Calculated properties

[GGA-PBEsol] Ga3PAs2 (P3m1, no. 156), (11-20) slab, t_film = 3.9 Å: EA = 3.74 eV
[SCAN] LiInAsCl (R3m, no. 160), (11-20) slab, t_film = 6.3 Å: EA = 3.95 eV
[PBE+D3(BJ)] BiSbSe2Te (R3m), sheet, 1 layer: EA = 4.66 eV
[GGA-PBEsol] HfSiO4 (I41/amd), (110) surface, 11.7 Å film: EA = 3.46 eV
[GGA-PBE] platinum ditelluride, tantalum dopant on a platinum site (TaPt) in a sheet, substituted fraction x = 1/12: EA = 4.22 eV
[HSE06@PBE] In4Se3S (Pmn21), sheet, 1 layer (remark: doubtful): EA = 4.19 eV
[r²SCAN+rVV10] GeBi2Te4 (R-3m), sheet, 2 layers: EA = 4.17 eV
[GGA-PBE] ordered PbSe0.5Te0.5 (R-3m, no. 166), (11-20) slab, t_film = 9.0 Å: EA = 3.74 eV